Calculated properties

Within RPBE//r2SCAN+rVV10, the etch step (*O)2SiF2 + HF(g) + NH3(g) → (*O)SiF3 + *OH + NH3(g) (HF breaking the Si-O back bond, with NH3 as the proton's relay; once the site has reacted with 1 HF) on amorphous SiO2 with a free OH density of 1.4 nm⁻² (fourfold-coordinated Si, initially 1.58/1.58 Å from its F neighbors and 1.59/1.61 Å from its O neighbors, 1.59 Å bond dissociates, 1.45 nm² simulation cell) (remark: not checked against measurements; one patch of a glass that a learned potential made; one site of one small amorphous model; the surface is metastable, as it has a lower form) is found to have a combined adsorption energy E_ads of both molecules in the pre-reaction complex (negative if favourable) of -0.81 eV.